Calculated properties

Calculations on the (100) surface of tungsten diphosphide (WP2) (space group Cmc2_1, no. 36) (9.5 Å film) with DFT (PBE) (remark: doubtful: it includes the strain energy of another functional's geometry) yield an E_surf of 2.34 J m-2.
With MACE-MPA-0+D3(BJ) (machine-learned potential), we obtain for the (10-10) surface of alpha-quartz silica (space group P3_121, no. 152) (5.7 Å film) an E_surf of 2.02 J m-2. Measurements on the (10-10) surface of SiO2 (P3121) find a surface energy of 1.03 J/m² (quartz, (10-10) face).
With PBE+D3(BJ), we obtain for Cd2ZnCl6 (space group C2/m) an enthalpy of formation of -1.21 eV/atom.
Calculations on Nb2SSe3 (space group P3m1, no. 156) with r2SCAN+rVV10 (remark: doubtful) yield an average DOS within approximately ±0.4 eV of the Fermi level of 0.675 states/eV per atom.
Calculations on orthorhombic chromium monoboride with DFT-LDA yield an average DOS within approximately ±0.2 eV of the Fermi level of 0.678 states/eV per atom and a ⟨vF⟩ of 3.366 10⁵ m/s.
With r2SCAN meta-GGA, we obtain for the (0001) surface of beta-silicon nitride (4.4 Å film) (remark: doubtful: it includes the strain energy of another functional's geometry) an E_surf of 3.18 J m-2. As measured, Si3N4 (phase not stated) has a mean surface energy of 1.8 J/m² (clean powder).
With vdW-DF-cx, we obtain for a (11-20) film of LaLuO3 (about 8 Å thick (on the ordered crystal's own axes)) an ionization potential (IP) of 4.31 eV.
With GFN1-xTB (tight binding), we obtain for BiGa6O14P (space group R3m, no. 160) a mean atomic volume of 12.5 Å^3/atom.